DFT results

Compound	Space group	Case	Theory	Remark	Result
one Sc atom on free-standing graphene with a six-atom hole (one ring) whose 6 rim atoms each carry one H	-	-	r²SCAN+rVV10	this method missed its lab check	binding energy at the most stable site, relative to the free atom (positive = bound) 1.90 eV; ETS − E_free atom for penetration through the sheet -0.90 eV; energy change on moving one Sc atom from the bulk to its most stable site 2.30 eV; ETS for penetration vs. bulk Sc 3.29 eV; ΔE at the most stable site, relative to an adatom on the defect-free sheet -0.34 eV; transition-state energy for passing through the sheet, relative to an adatom on the pristine sheet 0.65 eV
one Cu atom on free-standing monolayer 1T-ZrS2 with one S vacancy in the upper face	-	-	r²SCAN+rVV10	this method missed its lab check	binding energy at the most stable site, relative to the free atom (positive = bound) 3.31 eV; ETS − E_free atom for penetration through the sheet -1.94 eV; energy change on moving one Cu atom from the bulk to its most stable site 0.83 eV; ETS for penetration vs. bulk Cu 2.20 eV; ΔE at the most stable site, relative to an adatom on the defect-free sheet -0.06 eV; transition-state energy for passing through the sheet, relative to an adatom on the pristine sheet 1.31 eV
Mo adatom on suspended graphene containing a divacancy (DV)	-	-	RPBE on r²SCAN+rVV10 geometries	the same calculation in r2SCAN+rVV10 missed its lab check	binding energy at the most stable site, relative to the free atom (positive = bound) 5.63 eV; ETS − E_free atom for penetration through the sheet -3.77 eV; ΔE at the most stable site, relative to an adatom on the defect-free sheet -5.81 eV; transition-state energy for passing through the sheet, relative to an adatom on the pristine sheet -3.94 eV
one Ir atom on free-standing pristine hexagonal bilayer SiO2	-	-	r²SCAN+rVV10	this method missed its lab check	binding energy at the most stable site, relative to the free atom (positive = bound) 1.19 eV; energy change on moving one Ir atom from the bulk to its most stable site 6.39 eV
CuAl2	I4/mcm	C-H pair (interstitial C and interstitial H), θ phase structure, 96-site supercell, 2.95 Å apart, sharing no host neighbours, C beside 4 Al, H beside 2 Al	RPBE on rescaled r²SCAN geometries	not checked against measurements	binding energy Eb (positive values indicate an attractive interaction) 0.076 eV
free-standing monolayer h-BN with a four-atom hole (one N and its three neighbours) whose 6 rim atoms are O-substituted, plus one adsorbed W atom	-	-	HSE06+rVV10 on r²SCAN+rVV10 geometries	the same calculation in r2SCAN+rVV10 missed its lab check	binding energy at the most stable site, relative to the free atom (positive = bound) 0.35 eV; ETS − E_free atom for penetration through the sheet 0.97 eV; ΔE at the most stable site, relative to an adatom on the defect-free sheet -0.02 eV; transition-state energy for passing through the sheet, relative to an adatom on the pristine sheet 1.29 eV
cubic Cu (copper)	Fm-3m	Al_Cu–Cl_Cu defect pair, 108-site supercell, pair separation 4.46 Å, lattice-site separation 4.37 Å, 2 common host neighbors	RPBE on rescaled r²SCAN geometries	the same calculation in r2SCAN missed its lab check on indium's pairs in Cu and Ag	binding energy Eb (positive values indicate an attractive interaction) -0.001 eV
one Bi atom on a free-standing 1H-WSe2 sheet missing one complete WSe_6 trigonal prism	-	-	RPBE on r²SCAN+rVV10 geometries	the same calculation in r2SCAN+rVV10 missed its lab check; the empty opening is metastable	binding energy at the most stable site, relative to the free atom (positive = bound) 5.13 eV; ΔE at the most stable site, relative to an adatom on the defect-free sheet -5.19 eV
one Zn atom on free-standing monolayer h-BN with a single N vacancy	-	-	rev-vdW-DF2 on r²SCAN+rVV10 geometries	the same calculation in r2SCAN+rVV10 missed its lab check	binding energy at the most stable site, relative to the free atom (positive = bound) 0.31 eV; ETS − E_free atom for penetration through the sheet 3.29 eV; ΔE at the most stable site, relative to an adatom on the defect-free sheet -0.19 eV; transition-state energy for passing through the sheet, relative to an adatom on the pristine sheet 3.41 eV
one nickel atom on an unsupported, defect-free monolayer of GaSe	-	-	rev-vdW-DF2 on r²SCAN+rVV10 geometries	the same calculation in r2SCAN+rVV10 missed its lab check	binding energy at the most stable site, relative to the free atom (positive = bound) 4.03 eV; ETS − E_free atom for penetration through the sheet -2.69 eV
one gallium atom on an unsupported, defect-free monolayer of GaSe	-	-	rev-vdW-DF2 on r²SCAN+rVV10 geometries	the same calculation in r2SCAN+rVV10 missed its lab check; may not be converged	binding energy at the most stable site, relative to the free atom (positive = bound) 0.95 eV; ETS − E_free atom for penetration through the sheet 0.64 eV
one Sr atom on free-standing monolayer h-BN with a single B vacancy whose 3 rim atoms are replaced by O	-	-	rev-vdW-DF2 on r²SCAN+rVV10 geometries	the same calculation in r2SCAN+rVV10 missed its lab check	binding energy at the most stable site, relative to the free atom (positive = bound) 0.62 eV; ETS − E_free atom for penetration through the sheet 3.27 eV; ΔE at the most stable site, relative to an adatom on the defect-free sheet -0.40 eV; transition-state energy for passing through the sheet, relative to an adatom on the pristine sheet 3.49 eV
Ag single atom on a free-standing 1H-WSe2 monolayer with a single O-for-Se substitution in the top Se layer	-	-	r²SCAN+rVV10	this method missed its lab check	binding energy at the most stable site, relative to the free atom (positive = bound) 0.80 eV; ETS − E_free atom for penetration through the sheet 3.62 eV; energy change on moving one Ag atom from the bulk to its most stable site 2.37 eV; ETS for penetration vs. bulk Ag 6.78 eV; ΔE at the most stable site, relative to an adatom on the defect-free sheet -0.09 eV; transition-state energy for passing through the sheet, relative to an adatom on the pristine sheet 4.33 eV
one Bi atom on free-standing pristine monolayer 1H-MoS2	-	-	RPBE on r²SCAN+rVV10 geometries	the same calculation in r2SCAN+rVV10 missed its lab check	binding energy at the most stable site, relative to the free atom (positive = bound) -0.05 eV; ETS − E_free atom for penetration through the sheet 7.92 eV
one Fe atom on free-standing monolayer 1H-MoS2 with three empty S columns about one ring	-	-	RPBE on r²SCAN+rVV10 geometries	the same calculation in r2SCAN+rVV10 missed its lab check	binding energy at the most stable site, relative to the free atom (positive = bound) 4.17 eV; ETS − E_free atom for penetration through the sheet -2.81 eV; ΔE at the most stable site, relative to an adatom on the defect-free sheet -2.60 eV; transition-state energy for passing through the sheet, relative to an adatom on the pristine sheet -1.24 eV
one Ga atom on free-standing pristine monolayer InSe	-	-	HSE06+rVV10 on r²SCAN+rVV10 geometries	the same calculation in r2SCAN+rVV10 missed its lab check; may not be converged	binding energy at the most stable site, relative to the free atom (positive = bound) 1.07 eV; ETS − E_free atom for penetration through the sheet 0.07 eV
one Ir adatom on free-standing monolayer 1H-MoS2 with one Mo replaced by Nb	-	-	r²SCAN+rVV10	this method missed its lab check	binding energy at the most stable site, relative to the free atom (positive = bound) 4.08 eV; ETS − E_free atom for penetration through the sheet -0.93 eV; energy change on moving one Ir atom from the bulk to its most stable site 3.50 eV; ETS for penetration vs. bulk Ir 6.65 eV; ΔE at the most stable site, relative to an adatom on the defect-free sheet -0.88 eV; transition-state energy for passing through the sheet, relative to an adatom on the pristine sheet 2.27 eV
isolated Sb atom on substrate-free 1H-MoS2 single layer with a through-thickness S divacancy, one S atom missing from each face at the same lateral site	-	-	HSE06+rVV10 on r²SCAN+rVV10 geometries	the same calculation in r2SCAN+rVV10 missed its lab check	binding energy at the most stable site, relative to the free atom (positive = bound) 3.37 eV; ETS − E_free atom for penetration through the sheet -0.44 eV; ΔE at the most stable site, relative to an adatom on the defect-free sheet -3.07 eV; transition-state energy for passing through the sheet, relative to an adatom on the pristine sheet -0.14 eV
one Fe atom on free-standing monolayer 1H-NbS2 with two S vacancies, one in each face and as close as they can be	-	-	r²SCAN+rVV10 on rev-vdW-DF2 geometries	this method missed its lab check; noisy, as this method makes the sheet falsely magnetic	binding energy at the most stable site, relative to the free atom (positive = bound) 3.87 eV; ETS − E_free atom for penetration through the sheet -2.33 eV; ΔE at the most stable site, relative to an adatom on the defect-free sheet 0.44 eV; transition-state energy for passing through the sheet, relative to an adatom on the pristine sheet 1.98 eV
Au adatom on free-standing graphene with a F-passivated six-atom pore (one ring missing), one F on each of the 6 rim atoms	-	-	RPBE on r²SCAN+rVV10 geometries	the same calculation in r2SCAN+rVV10 missed its lab check; a lower state that displaces an atom of the sheet isn't counted	binding energy at the most stable site, relative to the free atom (positive = bound) -0.24 eV; ΔE at the most stable site, relative to an adatom on the defect-free sheet 0.03 eV
one gold atom on an unsupported, defect-free monolayer of GaS	-	-	rev-vdW-DF2 on r²SCAN+rVV10 geometries	the same calculation in r2SCAN+rVV10 missed its lab check	binding energy at the most stable site, relative to the free atom (positive = bound) 1.30 eV; ETS − E_free atom for penetration through the sheet 0.39 eV
one Cu atom on free-standing monolayer 1H-MoS2 with one S vacancy in the upper face, at 2% biaxial tension	-	-	RPBE on r²SCAN+rVV10 geometries	the same calculation in r2SCAN+rVV10 missed its lab check	binding energy at the most stable site, relative to the free atom (positive = bound) 2.41 eV; ETS − E_free atom for penetration through the sheet 1.61 eV; ΔE at the most stable site, relative to an adatom on the defect-free sheet -1.59 eV; transition-state energy for passing through the sheet, relative to an adatom on the pristine sheet 2.43 eV
one Ni atom on free-standing monolayer 1H-WSe2 with a vacancy of one W and all its six Se neighbours	-	-	r²SCAN+rVV10	this method missed its lab check; the empty opening is metastable	binding energy at the most stable site, relative to the free atom (positive = bound) 5.08 eV; energy change on moving one Ni atom from the bulk to its most stable site -0.23 eV; ΔE at the most stable site, relative to an adatom on the defect-free sheet -2.48 eV
single lead adatom on suspended monolayer SnS2 (1T polytype) without defects	-	-	RPBE on r²SCAN+rVV10 geometries	the same calculation in r2SCAN+rVV10 missed its lab check; may not be converged	binding energy at the most stable site, relative to the free atom (positive = bound) 1.84 eV